We ran r2SCAN+rVV10 on an O vacancy with added 2 H near the interface of amorphous HfO2 on monolayer WSe2 (2.0 Å into the amorphous HfO2 from interface 1) (remark: one site in one model; one charge is only metastable; the same calculation in HSE06 missed its lab check) and found that its defect level (+2/+1) above the valence band edge of monolayer WSe2 is 2.03 eV and its defect level (+1/0) above the valence band edge of monolayer WSe2 is -0.31 eV.